First-principles data

compound & space group & method & remark & ΔE$_{mix}$ vs. Immm Nb$_{5}$Ru$_{6}$Pt and Immm Nb$_{5}$Co$_{6}$Pt [meV per atom] \\
\hline
Co$_{5}$Nb$_{5}$PtRu & #44 & DFT (r2SCAN) & doubtful: the cell and its end members may not have kept one structure & -92.64 \\